DFT results

With DD-PBE0 on HSE06 geometries, we obtain for Ga-site Ti (Ti_Ga) in GaN (gallium nitride) (charge 0, spin 1/2, about Cs symmetry, nucleus: Ga with 4 N at 1.94 to 1.96 Å, 3.16 Å from the atom with the most spin, mean of 2 alike) a ⁶⁹Ga quadrupole coupling constant of -2.91 MHz and a local spin population from Voronoi analysis of 0.005 electrons.
With PBEsol on HSE06 geometries, we obtain for interstitial O in β-Ga2O3 in C2/m (charge -1, spin 1/2, about Ci symmetry, nucleus: Ga with 4 O at 1.81 to 1.86 Å, 6.06 Å from the atom with the most spin, mean of 2 alike) (remark: this charge is never the stable one) a ⁶⁹Ga quadrupole coupling constant of 16.2 MHz and a local spin population from Voronoi analysis of 0.002 electrons.
With r²SCAN on HSE06 geometries, we obtain for Zn-site Li (Li_Zn) in InGaZnO4 (IGZO) in P2/m, no. 10 (Ga and Zn ordered in rows, charge 0, spin 1/2, about C1 symmetry, nucleus: Ga with 4 O at 1.84 to 1.87 Å, 2.66 Å from the atom with the most spin) a ⁶⁹Ga quadrupole coupling constant of 10.5 MHz and a local spin population from Voronoi analysis of -0.005 electrons.